## alpha-quartz SiO2 [P3221], Hf on Si's site next to interstitial H, charge 0, spin 1/2, about C1 symmetry
DD-PBE0 on HSE06 geometries results
remark: this charge is never the stable one
spin population summed over all H atoms: 0.82 electrons
spin population summed over all Hf atoms: 0.01 electrons
spin population summed over all O atoms: 0.17 electrons
spin population summed over all Si atoms: 0.00 electrons

## Si2N2O [Cmc21, no. 36], H_i–v_O center, defect charge -2, electron spin 1/2, point symmetry ~C1
HSE06 results
spin population summed over all H atoms: 0.04 electrons
spin population summed over all N atoms: 0.25 electrons
spin population summed over all O atoms: 0.07 electrons
spin population summed over all Si atoms: 0.64 electrons

## m-HfO2, H_i–H_i center, q = -1, S = 1/2, approximately Ci symmetry
PBEsol on HSE06 geometries results
remark: this charge is never the stable one
spin population summed over all H atoms: 0.36 electrons
spin population summed over all Hf atoms: 0.40 electrons
spin population summed over all O atoms: 0.24 electrons

## hafnon (HfSiO4), H_i–v_O center, charge state 0, total spin 1/2, point group approx. Cs
HSE06 results
remark: this charge is never the stable one
spin population summed over all H atoms: 0.21 electrons
spin population summed over all Hf atoms: 0.51 electrons
spin population summed over all O atoms: 0.20 electrons
spin population summed over all Si atoms: 0.08 electrons